First-principles data

[r²SCAN] Pt2CdZn (space group P4/mmm): nearest neighbours (Pt–Zn) = 2.63 Å, nearest neighbours (Pt–Cd) = 2.88 Å
[r²SCAN] Ti3Sn (space group Pm-3m, #221): nearest neighbours (Ti–Sn) = 2.96 Å, nearest neighbours (Ti–Ti) = 2.96 Å
[r2SCAN+rVV10] K3Th2PuSe6 (space group C2/m, #12): nearest neighbours (Th–Se) = 2.95 Å, nearest neighbours (Pu–Se) = 3.00 Å, nearest neighbours (K–Se) = 3.25 Å
[r²SCAN] ordered MgIn0.8Ga0.2 (space group P4/mmm, #123): nearest neighbours (Mg–Ga) = 2.92 Å, nearest neighbours (Mg–In) = 3.15 Å
[r²SCAN] Mg3Ni6Si2 (space group Im-3m): nearest neighbours (Ni–Si) = 2.28 Å, nearest neighbours (Mg–Ni) = 2.69 Å
[r2SCAN+rVV10] CuZnBr3 (space group C2/m, #12): nearest neighbours (Cu–Br) = 2.34 Å, nearest neighbours (Zn–Br) = 2.38 Å
[r2SCAN+rVV10] TiVSe2I2 (space group Imm2): nearest neighbours (Ti–Se) = 2.47 Å, nearest neighbours (V–Se) = 2.50 Å, nearest neighbours (V–I) = 2.85 Å
[r²SCAN] Ce2YN3 (space group Immm, #71): nearest neighbours (Y–N) = 2.49 Å, nearest neighbours (Ce–N) = 2.51 Å
[r2SCAN+rVV10] OsOI2Cl (space group C2/m): nearest neighbours (Os–O) = 1.84 Å, nearest neighbours (Os–Cl) = 2.32 Å, nearest neighbours (Os–I) = 2.67 Å
[r²SCAN] Ca2LaAu2 (space group P21/m, #11): nearest neighbours (Au–Au) = 2.99 Å, nearest neighbours (Ca–Au) = 3.04 Å, nearest neighbours (La–Au) = 3.08 Å
[r2SCAN+U] Y2MgNiO6 (space group P21/c, #14): nearest neighbours (Ni–O) = 1.87 Å, nearest neighbours (Mg–O) = 2.02 Å, nearest neighbours (Y–O) = 2.25 Å
[r²SCAN] Mg2TiIn4 (space group I4/mmm, #139): nearest neighbours (Mg–In) = 3.00 Å, nearest neighbours (Ti–In) = 3.00 Å
[r²SCAN] Ti2TeS2 (space group P21/m, #11): nearest neighbours (Ti–S) = 2.41 Å, nearest neighbours (Ti–Te) = 2.73 Å
[r2SCAN+rVV10] C10H15ClCuN2O2S (space group P-1, #2): nearest neighbours (Cu–Cl) = 2.24 Å
[r²SCAN] Y3MgZn (space group Cmcm): nearest neighbours (Y–Zn) = 3.14 Å, nearest neighbours (Y–Mg) = 3.17 Å
[r²SCAN] ScPdSi2 (space group Cmcm, #63): nearest neighbours (Si–Si) = 2.33 Å, nearest neighbours (Pd–Si) = 2.34 Å, nearest neighbours (Sc–Si) = 2.84 Å
[r²SCAN] CoPt4Cu5 (space group P-1, #2): nearest neighbours (Co–Pt) = 2.57 Å, nearest neighbours (Cu–Cu) = 2.58 Å
[r²SCAN] Tl2CuF8 (space group C2/m, #12): nearest neighbours (Cu–F) = 1.85 Å, nearest neighbours (Tl–F) = 2.14 Å
[r2SCAN+rVV10] Y3ScC2 (space group C2/m, #12): nearest neighbours (Sc–C) = 2.30 Å, nearest neighbours (Y–C) = 2.43 Å
[r²SCAN] Ba3Sr3AgIn2 (space group P-62m, #189): nearest neighbours (Ba–Ag) = 3.38 Å, nearest neighbours (Ba–In) = 3.69 Å, nearest neighbours (Sr–In) = 3.73 Å
[r²SCAN] Ni2PdSe2 (space group I4/mmm, #139): nearest neighbours (Ni–Se) = 2.34 Å, nearest neighbours (Pd–Se) = 2.53 Å
[r²SCAN] La4CTe (space group C2/c): nearest neighbours (La–C) = 2.57 Å, nearest neighbours (La–Te) = 3.26 Å
[r²SCAN] lithium indium phosphate (space group P21/c, #14): nearest neighbours (P–O) = 1.51 Å, nearest neighbours (Li–O) = 1.93 Å, nearest neighbours (In–O) = 2.05 Å
[r²SCAN] CaZn2Ge2 (space group I4/mmm, #139): nearest neighbours (Ge–Ge) = 2.48 Å, nearest neighbours (Zn–Ge) = 2.55 Å, nearest neighbours (Ca–Ge) = 3.26 Å